{"compound": "Pnma NiGe (011)/Pmn21 Cu2MgSiSe4 (110) interface", "method": "r²SCAN+rVV10", "remark": "this method failed a lab check: work of separation", "W_sep [J m⁻²]": 0.71}
{"compound": "MoSi2N4 on HfNI", "method": "HSE06 with r²SCAN's spin-orbit shift", "computed Eg(HfNI) [eV]": 1.367, "computed Eg(MoSi2N4) [eV]": 2.396}
{"compound": "P-3m1 SrMg2Sb2 (0001)/P-3m1 TiS2 (0001) stack", "method": "r²SCAN+rVV10 with HSE06 band edges", "ΔEv (SrMg2Sb2 relative to TiS2) [eV]": 0.44, "ΔEc (SrMg2Sb2 relative to TiS2) [eV]": 1.12}
{"compound": "NbH2/4H-SiC (0001) stack", "method": "r²SCAN with HSE06 band edges", "remark": "this method failed its lab check", "electron injection barrier [eV]": 0.71, "hole injection barrier [eV]": 2.42}
{"compound": "PdAs2/SiGe (001) stack", "method": "r²SCAN", "interface energy per unit area [J m⁻²]": 0.80}
{"compound": "junction between SiGe (Ge content 6.25%) and SiGe (Ge content 37.5%) on a (001) Si0.75Ge0.25 substrate", "method": "HSE06 + SOC", "ΔEc (Si0.625Ge0.375 relative to Si0.9375Ge0.0625) [eV]": 0.237, "ΔEv (Si0.9375Ge0.0625 relative to Si0.625Ge0.375) [eV]": -0.240, "computed Eg(Si0.9375Ge0.0625) [eV]": 0.978, "computed Eg(Si0.625Ge0.375) [eV]": 0.976}
{"compound": "P-6m2 NbN (10-10)/Cmc21 BaZnF4 (010) Schottky contact", "method": "r²SCAN+rVV10 with HSE06 band edges", "remark": "this method failed a lab check: a barrier's change between two metals on one substrate", "electron injection barrier [eV]": 2.69, "hole injection barrier [eV]": 4.48}
{"compound": "Fm-3m Ac (111)/P21/m V2O5 (001) Schottky contact", "method": "r²SCAN+rVV10 with HSE06 band edges", "remark": "this method failed a lab check: a barrier's change between two metals on one substrate", "electron injection barrier [eV]": 0.27, "hole injection barrier [eV]": 2.57}